Simulation summary

Compound, Functional, Result
"Ga for Si in plane 3 (site 2, with 1 Ge and 3 Si as neighbours) at a contact of amorphous Ti0.33(Si,Ge)0.67 on Si0.5Ge0.5, sample 4", "PET-MAD (a learned potential, unrelaxed)", segregation energy from the bulk -0.136 eV
"B substituting for Si in atomic layer 2 of the interface between amorphous Ti0.50Si0.50 and Si (site 4, coordinated by 1 Ti and 4 Si, sample 7)", "r2SCAN (VASP, relaxed)", segregation energy from the bulk 0.0462 eV; shift of the electron barrier 0.171 eV; volume added by the dopant -11.3 Å³
"In substituting for Si in plane 2 (site 1, 4 Si neighbors) at the a-Ti0.50Si0.50/Si interface, wide sample 4", "PET-MAD (a learned potential, unrelaxed)", segregation energy from the bulk -0.574 eV
"a-Ti0.50Si0.50/Si interface model 22 with Sb_Si in plane 1 (site 1, 4 Si in the first shell)", "PET-MAD (a learned potential, unrelaxed)", segregation energy from the bulk 0.0132 eV
"a-Ti0.50Si0.50/Si contact sample 4 with interstitial Sn in the film (site 2, neighbors: 1 Ti, 6 Si)", HSE06+SOC, segregation energy from the bulk 0.134 eV; shift of the electron barrier 0.249 eV
"S for Ge in plane 3 (site 5, with 4 Si as neighbours) at a contact of amorphous Ti0.50(Si,Ge)0.50 on Si0.5Ge0.5, wide sample 1", "PET-MAD (a learned potential, unrelaxed)", segregation energy from the bulk -0.513 eV
"a-Ti0.50Si0.50/Si interface model 1 with Se_Si in plane 3 (site 2, 4 Si in the first shell)", "r2SCAN (our DFT code, unrelaxed)", segregation energy from the bulk -0.454 eV; shift of the electron barrier -0.361 eV
"Sb for Ge in plane 3 (site 3, with 2 Ge and 2 Si as neighbours) at a contact of amorphous Ti0.50(Si,Ge)0.50 on Si0.5Ge0.5, sample 9", "r2SCAN (VASP, relaxed, spin orbit: False)", segregation energy from the bulk -0.341 eV; shift of the electron barrier -0.355 eV; volume added by the dopant 12.5 Å³
"substitutional arsenic impurity at the a-Ti0.50(Si,Ge)0.50-on-Si0.5Ge0.5 contact (sample 7, atomic plane 3, Si site 1, first shell of 3 Ge and 1 Si)", HSE06+SOC, segregation energy from the bulk -0.683 eV; shift of the electron barrier -0.959 eV
"a-Ti0.50Si0.50/Si interface model 3 with As_Si in plane 5 (site 1, 4 Si in the first shell)", "r2SCAN (VASP, relaxed, k points: 4)", segregation energy from the bulk -0.0647 eV; shift of the electron barrier -0.390 eV; volume added by the dopant 0.758 Å³